Simulation summary

Crystal & System & Theory & Remark & Molecular areal density of lowest energy per molecule (candidates 4.02, 4.6 and 5.36) [molecules/nm²] \\
\hline
(111) face of bare rhodium & ordered monolayer of the alkyne C20H38 (R-C≡CH → RCC* + ½ H2, R = octadecyl) & r2SCAN+rVV10 on rev-vdW-DF2 geometries & this kind of calculation missed its lab check & 4.02 \\